Calculated properties

Crystal, Case, Method, Remark, Result
"Ge(110), with one H on each top Ge atom", "etch step (*Ge)(*GeH)2Ge• + PF5(g) → (*Ge)(*GeH)2GeF + PF4(g) (the dangling bond taking F from PF5), 1.36 nm² cell", r²SCAN+rVV10, "not checked against measurements; a state is metallic, and so sensitive to the k-mesh", initial-state adsorption energy Ead (negative for binding) -0.29 eV
α-cristobalite SiO2(101) with a single-silanol surface concentration of 4.9 × 10¹⁴ cm⁻², "reaction O-AlMe2* + AcOH → O-AlMe(OAc)* + CH4 (co-reactant's ligand exchange; following O-H* + AlMe3 → O-AlMe2* + CH4; the grafted Al is bonded to one O and one OH of the surface), 1.63 nm² surface cell", RPBE//r²SCAN+rVV10, not checked against measurements; includes a rearrangement of the surface, reactant Ead (negative for exothermic adsorption) -0.41 eV